Computed values

AlAuAsBr in No. 9, (010)-oriented surface, 18.2-Å-thick slab | PET-OMat-S (machine-learned potential) | surface formation energy 0.22 J/m2
NiCo₄Fe₅ in No. 123, (110)-oriented surface, 5.9-Å-thick slab | PET-OMat-S (machine-learned potential) | surface formation energy 2.21 J/m2
AgNi in No. 166, (101̄0)-oriented surface, 3.9-Å-thick slab | DFT (LDA) (remark: doubtful: it includes the strain energy of another functional's geometry) | surface formation energy 1.95 J/m2
rutile MoO2 in P42/mnm, (001) surface, 6.4 Å film | DFT-PBE | surface formation energy 0.99 J/m2
Nb₂Se₃ in No. 11, (010)-oriented surface, 5.2-Å-thick slab | r2SCAN+D3(BJ)-ATM | surface formation energy 0.91 J/m2
B20 RhGe in P213, (001) surface, 7.3 Å film | DFT (r2SCAN) | surface formation energy 1.25 J/m2
VTaP₂ in No. 44, (010)-oriented surface, 4.9-Å-thick slab | PET-OMat-S (machine-learned potential) | surface formation energy 2.55 J/m2
NiFeSi₄ in No. 166, (112̄0)-oriented surface, 3.8-Å-thick slab | PET-OMat-S (machine-learned potential) | surface formation energy 1.47 J/m2
TiO₂ in No. 152, (101̄1)-oriented surface, 3.9-Å-thick slab | DFT-PBEsol | surface formation energy 0.54 J/m2; vs expt.: TiO2 (rutile, P42/mnm): mean surface energy = 2.2 J/m² (calorimetry)
zinc-blende InN, (110)-oriented surface, 7.1-Å-thick slab | r2SCAN+D3(BJ) (remark: doubtful: it includes the strain energy of another functional's geometry) | surface formation energy 1.70 J/m2
InSc₄N₅ in No. 12, (100)-oriented surface, 18.4-Å-thick slab | MACE-MPA-0+D3(BJ) (machine-learned potential) | surface formation energy 3.43 J/m2
SbTe in P-3m1, (10-10) surface, 5.0 Å film | DFT-PBEsol | surface formation energy 0.35 J/m2
GeSiO₄ in No. 109, (110)-oriented surface, 4.4-Å-thick slab | DFT-PBE | surface formation energy 0.76 J/m2
AlMg₄Sb in No. 166, (112̄0)-oriented surface, 9.4-Å-thick slab | SevenNet-0 (machine-learned potential) | surface formation energy 0.47 J/m2
Al₂GaIn₂As₅ in No. 160, (112̄0)-oriented surface, 4.1-Å-thick slab | AM05 (remark: doubtful: it includes the strain energy of another functional's geometry) | surface formation energy 0.49 J/m2
CoCdO₂ in No. 166, (101̄0)-oriented surface, 5.3-Å-thick slab | MACE-MPA-0 (machine-learned potential) | surface formation energy 0.88 J/m2
Te-I, (0001)-oriented surface, 4.0-Å-thick slab | r2SCAN+rVV10 (remark: doubtful: it includes the strain energy of another functional's geometry) | surface formation energy 0.65 J/m2
AlBN₂ in No. 8, (010)-oriented surface, 6.7-Å-thick slab | PET-OMat-S (machine-learned potential) | surface formation energy 1.95 J/m2
NiFeB in No. 46, (010)-oriented surface, 5.0-Å-thick slab | DFT (LDA) (remark: doubtful: it includes the strain energy of another functional's geometry) | surface formation energy 3.50 J/m2
AuMg₃ in No. 194, (0001)-oriented surface, 17.0-Å-thick slab | r2SCAN+rVV10 (remark: doubtful: it includes the strain energy of another functional's geometry) | surface formation energy 1.08 J/m2
AlInSe₃ in No. 161, (112̄0)-oriented surface, 13.3-Å-thick slab | PW91 (remark: doubtful: it includes the strain energy of another functional's geometry) | surface formation energy 0.29 J/m2
Fe2PtPd in Pmmm, (110) surface, 4.3 Å film | DFT-PBEsol | surface formation energy 2.01 J/m2
BiIn₂ in No. 194, (101̄0)-oriented surface, 9.5-Å-thick slab | DFT-PBE | surface formation energy 0.32 J/m2
AuNa₂KO₂ in No. 58, (001)-oriented surface, 5.9-Å-thick slab | MACE-MPA-0 (machine-learned potential) | surface formation energy 0.60 J/m2